Calculations on ordered In0.5Ga1.5Se3 (P32) with r²SCAN+rVV10 yield an E_f of -0.7 eV/atom.
Calculations on NiAl2 (Fm-3m) with r²SCAN yield an E_f of -0.4 eV/atom.
With r²SCAN+U, we obtain for Cu3Co4O7 (P3m1) an E_f of -1.0 eV/atom.
Calculations on La3Mg4Sb5O21 (P1) with r²SCAN yield an E_f of -2.5 eV/atom.
With r²SCAN, we obtain for Zn3InN3 (R3m) an E_f of 0.0 eV/atom.
With r²SCAN+rVV10, we obtain for Sr2PtI2 (P-3m1) an E_f of -1.4 eV/atom.
With r²SCAN+rVV10, we obtain for AlVSeS3 (P3m1) an E_f of -0.9 eV/atom.
With r²SCAN, we obtain for Mg2IrO4 (Pbam) an E_f of -2.0 eV/atom.
Calculations on Ba2CaIrO6 (Fm-3m) with r²SCAN yield an E_f of -2.4 eV/atom.
With r²SCAN, we obtain for YGa4N5 (Pmn21) an E_f of -0.9 eV/atom.
Calculations on ScNb2Pd (F-43m) with r²SCAN yield an E_f of -0.1 eV/atom.
With HSE06+D3, we obtain for CuFeInO4 (P2/m) an E_f of -1.4 eV/atom.
Calculations on AlTiNS2 (P-3m1) with r²SCAN+rVV10 yield an E_f of -1.5 eV/atom.
Calculations on MgZn2Se3 (Cmc21) with r²SCAN yield an E_f of -1.0 eV/atom.
With r²SCAN, we obtain for Ca4C3 (C2/m) an E_f of -0.2 eV/atom.
With PBEsol, we obtain for Ti2VFe3 (P63/mmc) an E_f of -0.3 eV/atom.